r2SCAN+SOC predicts that the (11-20) surface of TaNbC2 in R3m (4.6 Å film) (remark: doubtful: it includes the strain energy of another functional's geometry) has a surface energy of 3.50 J/m2.
HSE06 hybrid DFT predicts that the (10-10) face of Nb2Co3Sn in P63/mmc (4.3-Å-thick slab) has a work function of 4.04 eV.
DFT-LDA predicts that Y4BiTe3 in I4/mmm has a density of states within about 0.4 eV of the Fermi level of 0.548 states/eV per atom.
DFT (PBEsol) predicts that Mn substituting for Cu in Cu in Fm-3m (3.7% Mn) has a density of states within about 0.4 eV of the Fermi level of 0.335 states/eV per atom, a spin polarisation near the Fermi level of -15.51 %, a net spin moment of the cell of 4.413 μB and a largest spin moment on one atom of 3.574 μB.